* Pb3TaSn2O9 (P-3m1): GGA-PBEsol E_form -1.69 eV per atom
* Ba2AgHg4Sb3 (P-4m2): HSE (remark: doubtful: it includes the strain energy of another functional's geometry) E_form -0.43 eV per atom
* LaY2ScP4 (Imma), 46% unlike-species pairs, Imma ordering: r²SCAN E_form -1.76 eV per atom
* Mg3Sn3Se2Te4 (C2/m): HSE E_form -0.66 eV per atom
* InGa4N2As3 (Imm2): PET-OMat-S (machine-learned potential) E_form -0.12 eV per atom
* Rh4CoSi2 (R-3m): r²SCAN E_form -0.59 eV per atom
* NiPd3InSb (P3m1): MACE-MPA-0 (machine-learned potential) E_form -0.33 eV per atom
* carbon dioxide (CO2) (P42/mnm), initial structure: P41212: DFT-LDA (remark: doubtful: it includes the strain energy of another functional's geometry) E_form -1.41 eV per atom
* V4NO (I41md): HSE (remark: doubtful: it includes the strain energy of another functional's geometry) E_form -1.11 eV per atom
* Ga3Al5N8 (Pm), 50% unlike-species pairs, Pm ordering: GGA-PBEsol E_form -1.18 eV per atom
* Ni2AgCu4 (Imm2): r²SCAN E_form 0.11 eV per atom
* α2-trititanium aluminide: DFT-LDA (remark: doubtful: it includes the strain energy of another functional's geometry) E_form -0.29 eV per atom [experiment: formation enthalpy -100.4 kJ/mol (300 K)]